Calculated properties

We ran r²SCAN on the Os_Ga defect in CuAu-type InGaAs2 ((001) layers occupied alternately by In and Ga (in practice a mostly random solid solution), charge q = +1) (remark: such values missed their lab check; one k-point can split like atoms by about 0.3 eV) and found that its As 3d binding-energy shift from the defect-free crystal in the initial-state approximation (average of 4 atoms 2.4 Å from the defect center) is 0.46 eV.